Computed values

PET-OMat-S (machine-learned potential) gives rhombohedral cesium bismuth sulfide (CsBiS₂) in R3̄m a Hill shear modulus of 21.08 GPa, an aggregate Young's modulus Y (VRH) of 53.06 GPa, a single-crystal elastic constant C11 of 65.29 GPa, a single-crystal elastic constant C12 of 17.67 GPa, a single-crystal elastic constant C13 of 24.31 GPa and a single-crystal elastic constant C33 of 66.81 GPa.
EAM (force field) predicts that hexagonal intermetallic CuAg₃ in P6̄m2 has a Hill shear modulus of 32.46 GPa, an aggregate Young's modulus Y (VRH) of 88.62 GPa, a single-crystal elastic constant C11 of 163.3 GPa, a single-crystal elastic constant C12 of 98.68 GPa, a single-crystal elastic constant C13 of 74.47 GPa and a single-crystal elastic constant C33 of 165.2 GPa.
PET-OMAD-S (machine-learned potential) predicts that LiSr2NSe in P4/mmm has a Hill shear modulus of 45.27 GPa, an aggregate Young's modulus Y (VRH) of 107.2 GPa, a single-crystal elastic constant C11 of 134.3 GPa, a single-crystal elastic constant C12 of 27.26 GPa, a single-crystal elastic constant C13 of 5.59 GPa and a single-crystal elastic constant C33 of 163.7 GPa.
MACE-MPA-0 (machine-learned potential) gives orthorhombic Ga₃InP₃Sb in Amm2 a Hill shear modulus of 33.50 GPa, an aggregate Young's modulus Y (VRH) of 86.35 GPa, a Voigt-Reuss-Hill Poisson ratio ν_VRH of 0.289, a theoretical Vickers hardness (Hv, empirical model) of 5.059 GPa, a longitudinal sound velocity vl (polycrystalline) of 4.954 km s⁻¹ and a transverse sound velocity vt of the polycrystalline aggregate of 2.700 km s⁻¹.
EAM (force field) predicts that monoclinic intermetallic Mo₃Ag in P2/m has a Hill shear modulus of 88.56 GPa, an aggregate Young's modulus Y (VRH) of 229.2 GPa, a Voigt-Reuss-Hill Poisson ratio ν_VRH of 0.294, a longitudinal sound velocity vl (polycrystalline) of 5.508 km s⁻¹, a transverse sound velocity vt of the polycrystalline aggregate of 2.974 km s⁻¹ and a ΘD (elastic) of 388.9 K.
PET-OMat-S (machine-learned potential) gives rhombohedral BeHg₃S₂Te₂ in R3m a Hill shear modulus of 15.10 GPa, an aggregate Young's modulus Y (VRH) of 40.47 GPa, a single-crystal elastic constant C11 of 60.67 GPa, a single-crystal elastic constant C12 of 26.18 GPa, a single-crystal elastic constant C13 of 31.22 GPa and a single-crystal elastic constant C33 of 89.87 GPa.
PET-OMat-S (machine-learned potential) gives orthorhombic ytterbium tungsten oxide (YbWO₄) in Cmmm a Hill shear modulus of 78.50 GPa, an aggregate Young's modulus Y (VRH) of 206.3 GPa, a Voigt-Reuss-Hill Poisson ratio ν_VRH of 0.314, a longitudinal sound velocity vl (polycrystalline) of 5.703 km s⁻¹, a transverse sound velocity vt of the polycrystalline aggregate of 2.969 km s⁻¹ and a ΘD (elastic) of 419.8 K.
PET-MAD-S 1.6 (machine-learned potential) gives tetragonal intermetallic CaPdAu₆ in I4/mmm a Hill shear modulus of 24.99 GPa, an aggregate Young's modulus Y (VRH) of 69.72 GPa, a single-crystal elastic constant C11 of 127.0 GPa, a single-crystal elastic constant C12 of 97.96 GPa, a single-crystal elastic constant C13 of 100.6 GPa and a single-crystal elastic constant C33 of 144.6 GPa.
DFT-HSE06 predicts that RuZn2 in P4/mmm has a Hill shear modulus of 50.78 GPa, an aggregate Young's modulus Y (VRH) of 133.3 GPa, a single-crystal elastic constant C11 of 226.8 GPa, a single-crystal elastic constant C12 of 10.72 GPa, a single-crystal elastic constant C13 of 87.96 GPa and a single-crystal elastic constant C33 of 273.2 GPa.
MACE-MPA-0+D3(BJ) (machine-learned potential) gives monoclinic lanthanum yttrium lutetium oxide (La₂YLuO₆) in P2₁/c a Hill shear modulus of 66.36 GPa, an aggregate Young's modulus Y (VRH) of 172.9 GPa, a Voigt-Reuss-Hill Poisson ratio ν_VRH of 0.303, a longitudinal sound velocity vl (polycrystalline) of 5.719 km s⁻¹, a transverse sound velocity vt of the polycrystalline aggregate of 3.043 km s⁻¹ and a ΘD (elastic) of 412.5 K.
MACE-MPA-0 (machine-learned potential) gives tetragonal V₈SiGe₃ in P422 a Hill shear modulus of 57.61 GPa, an aggregate Young's modulus Y (VRH) of 152.6 GPa, a single-crystal elastic constant C11 of 224.0 GPa, a single-crystal elastic constant C12 of 143.6 GPa, a single-crystal elastic constant C13 of 94.42 GPa and a single-crystal elastic constant C33 of 203.4 GPa.
DFT-PBEsol gives monoclinic scandium niobium sulfide (ScNbS₄) in P2/c a Hill shear modulus of 33.88 GPa, an aggregate Young's modulus Y (VRH) of 85.84 GPa, a Voigt-Reuss-Hill Poisson ratio ν_VRH of 0.267, a longitudinal sound velocity vl (polycrystalline) of 5.433 km s⁻¹, a transverse sound velocity vt of the polycrystalline aggregate of 3.063 km s⁻¹ and a ΘD (elastic) of 371.3 K.
DFT-PBEsol gives Hg2SiSe2S2 in P1 a Hill shear modulus of 18.96 GPa, an aggregate Young's modulus Y (VRH) of 48.31 GPa, a maximum zone-centre vibrational frequency of the computational cell of 493.0 1/cm, a mixing enthalpy with respect to I4̄ Hg₂SiS₄ and I4̄ Hg₂SiSe₄ of 1.245 meV per atom, a Voigt-Reuss-Hill Poisson ratio ν_VRH of 0.274 and a longitudinal sound velocity vl (polycrystalline) of 3.077 km s⁻¹.
PET-OMat-S (machine-learned potential) gives Ge3C in Imm2 a Hill shear modulus of 24.07 GPa, an aggregate Young's modulus Y (VRH) of 64.62 GPa, a Voigt-Reuss-Hill Poisson ratio ν_VRH of 0.342, a theoretical Vickers hardness (Hv, empirical model) of 3.635 GPa, a longitudinal sound velocity vl (polycrystalline) of 4.348 km s⁻¹ and a transverse sound velocity vt of the polycrystalline aggregate of 2.130 km s⁻¹.
PET-MAD-S 1.6 (machine-learned potential) gives trigonal rubidium lithium mercury fluoride (RbLiHgF₆) in P312 a Hill shear modulus of 9.63 GPa, an aggregate Young's modulus Y (VRH) of 25.82 GPa, a single-crystal elastic constant C11 of 40.98 GPa, a single-crystal elastic constant C12 of 22.97 GPa, a single-crystal elastic constant C13 of 18.46 GPa and a single-crystal elastic constant C33 of 41.42 GPa.
PET-OMAD-S (machine-learned potential) gives tetragonal copper thallium indium selenide (Cu₂TlInSe₄) in I4̄ a Hill shear modulus of 19.04 GPa, an aggregate Young's modulus Y (VRH) of 51.43 GPa, a maximum zone-centre vibrational frequency of the computational cell of 200.5 1/cm, a mixing enthalpy with respect to I4̄2d CuInSe₂ and I4̄2d CuTlSe₂ of 0.510 meV per atom, a Voigt-Reuss-Hill Poisson ratio ν_VRH of 0.350 and a longitudinal sound velocity vl (polycrystalline) of 3.586 km s⁻¹.
DFT-PBEsol gives tetragonal calcium copper indium sulfide (Ca₂CuInS₄) in I4̄2m a Hill shear modulus of 5.87 GPa, an aggregate Young's modulus Y (VRH) of 16.99 GPa, a single-crystal elastic constant C11 of 57.58 GPa, a single-crystal elastic constant C12 of 52.81 GPa and a single-crystal elastic constant C13 of 49.65 GPa.
PET-MAD-S 1.6 (machine-learned potential) predicts that orthorhombic intermetallic BaSrCa₂Sn₂ in Pmn2₁ has a Hill shear modulus of 17.96 GPa, an aggregate Young's modulus Y (VRH) of 45.01 GPa, a maximum zone-centre vibrational frequency of the computational cell of 180.2 1/cm, a mixing enthalpy with respect to Pnma BaCaSn and Pnma SrCaSn of 3.776 meV per atom, a Voigt-Reuss-Hill Poisson ratio ν_VRH of 0.253 and a longitudinal sound velocity vl (polycrystalline) of 3.635 km s⁻¹.
DFT-PBEsol gives Sr2ScNbO6 in Fm-3m a Hill shear modulus of 97.08 GPa, an aggregate Young's modulus Y (VRH) of 243.2 GPa, a single-crystal elastic constant C11 of 328.4 GPa, a single-crystal elastic constant C12 of 81.53 GPa and a single-crystal elastic constant C44 of 82.61 GPa.
PET-OMat-S (machine-learned potential) predicts that tetragonal cesium sodium cadmium telluride (CsNaCdTe₂) in I4̄m2 has a Hill shear modulus of 7.93 GPa, an aggregate Young's modulus Y (VRH) of 20.24 GPa, a single-crystal elastic constant C11 of 32.92 GPa, a single-crystal elastic constant C12 of 8.15 GPa, a single-crystal elastic constant C13 of 8.25 GPa and a single-crystal elastic constant C33 of 22.46 GPa.
DFT-PBEsol gives hexagonal K₄Na₂AsSb in P6̄m2 a Hill shear modulus of 10.20 GPa, an aggregate Young's modulus Y (VRH) of 25.26 GPa, a single-crystal elastic constant C11 of 32.91 GPa, a single-crystal elastic constant C12 of 10.89 GPa and a single-crystal elastic constant C13 of 7.19 GPa.
PET-OMat-S (machine-learned potential) gives Sc4Te7Se in P1 a Hill shear modulus of 18.72 GPa, an aggregate Young's modulus Y (VRH) of 46.20 GPa, a maximum zone-centre vibrational frequency of the computational cell of 237.5 1/cm, a mixing enthalpy with respect to C2/m ScSe₂ and C2/m ScTe₂ of 16.88 meV per atom, a Voigt-Reuss-Hill Poisson ratio ν_VRH of 0.234 and a longitudinal sound velocity vl (polycrystalline) of 3.205 km s⁻¹.
PET-OMat-S (machine-learned potential) gives rhombohedral Sn₃Ge₆Si in R3m a Hill shear modulus of 31.55 GPa, an aggregate Young's modulus Y (VRH) of 78.22 GPa, a single-crystal elastic constant C11 of 95.98 GPa, a single-crystal elastic constant C12 of 29.49 GPa, a single-crystal elastic constant C13 of 23.40 GPa and a single-crystal elastic constant C33 of 106.3 GPa.
DFT-PBEsol gives Ti3Nb3Ir2 in R32 a Hill shear modulus of 84.54 GPa, an aggregate Young's modulus Y (VRH) of 224.0 GPa, a single-crystal elastic constant C11 of 320.1 GPa, a single-crystal elastic constant C12 of 153.4 GPa, a single-crystal elastic constant C13 of 167.4 GPa and a single-crystal elastic constant C33 of 303.6 GPa.
MACE-MPA-0 (machine-learned potential) predicts that Ti3Co6NiPt2 in C2/m has a Hill shear modulus of 111.9 GPa, an aggregate Young's modulus Y (VRH) of 285.5 GPa, a maximum zone-centre vibrational frequency of the computational cell of 284.0 1/cm, a mixing enthalpy with respect to P4/mmm TiCo₂Pt and P4/mmm TiCo₂Ni of 8.831 meV per atom, a Voigt-Reuss-Hill Poisson ratio ν_VRH of 0.276 and a longitudinal sound velocity vl (polycrystalline) of 5.904 km s⁻¹.
PET-MAD-S 1.6 (machine-learned potential) predicts that K2CaH3F in Immm has a Hill shear modulus of 17.87 GPa, an aggregate Young's modulus Y (VRH) of 42.91 GPa, a Voigt-Reuss-Hill Poisson ratio ν_VRH of 0.201, a longitudinal sound velocity vl (polycrystalline) of 5.291 km s⁻¹, a transverse sound velocity vt of the polycrystalline aggregate of 3.237 km s⁻¹ and a ΘD (elastic) of 395.2 K.
PET-OMAD-S (machine-learned potential) gives rhombohedral Sn₂AsI in R3̄m a Hill shear modulus of 13.19 GPa, an aggregate Young's modulus Y (VRH) of 35.24 GPa, a single-crystal elastic constant C11 of 52.99 GPa, a single-crystal elastic constant C12 of 21.87 GPa, a single-crystal elastic constant C13 of 30.17 GPa and a single-crystal elastic constant C33 of 51.99 GPa.
DFT-PBEsol predicts that monoclinic rubidium potassium thallium bromide (RbK₂TlBr₄) in P2/m has a Hill shear modulus of 7.59 GPa, an aggregate Young's modulus Y (VRH) of 19.71 GPa, a Voigt-Reuss-Hill Poisson ratio ν_VRH of 0.298, a longitudinal sound velocity vl (polycrystalline) of 2.591 km s⁻¹ and a transverse sound velocity vt of the polycrystalline aggregate of 1.391 km s⁻¹.
PET-OMAD-S (machine-learned potential) gives tetragonal Rb₂HgGeSe₄ in I4̄2m a Hill shear modulus of 10.25 GPa, an aggregate Young's modulus Y (VRH) of 26.46 GPa, a single-crystal elastic constant C11 of 36.29 GPa, a single-crystal elastic constant C12 of 11.94 GPa, a single-crystal elastic constant C13 of 7.98 GPa and a single-crystal elastic constant C33 of 65.75 GPa.
PET-OMAD-S (machine-learned potential) predicts that tetragonal Al₅P₄Sb in I4̄m2 has a Hill shear modulus of 36.49 GPa, an aggregate Young's modulus Y (VRH) of 94.22 GPa, a single-crystal elastic constant C11 of 123.2 GPa, a single-crystal elastic constant C12 of 42.06 GPa, a single-crystal elastic constant C13 of 58.38 GPa and a single-crystal elastic constant C33 of 112.1 GPa.
PET-OMat-S+D3(BJ) (machine-learned potential) gives monoclinic Ca₄Mg₂SSe₅ in C2/m a Hill shear modulus of 36.95 GPa, an aggregate Young's modulus Y (VRH) of 91.23 GPa, a maximum zone-centre vibrational frequency of the computational cell of 285.6 1/cm, a mixing enthalpy with respect to C2/m Mg₆SSe₅ and C2/m Ca₆SSe₅ of 28.69 meV per atom, a Voigt-Reuss-Hill Poisson ratio ν_VRH of 0.234 and a longitudinal sound velocity vl (polycrystalline) of 5.293 km s⁻¹.
PET-OMat-S (machine-learned potential) predicts that monoclinic copper indium gallium oxide (Cu₃In₂GaO₆) in C2/m has a Hill shear modulus of 45.07 GPa, an aggregate Young's modulus Y (VRH) of 121.0 GPa, a Voigt-Reuss-Hill Poisson ratio ν_VRH of 0.342, a longitudinal sound velocity vl (polycrystalline) of 5.530 km s⁻¹, a transverse sound velocity vt of the polycrystalline aggregate of 2.711 km s⁻¹ and a ΘD (elastic) of 383.3 K.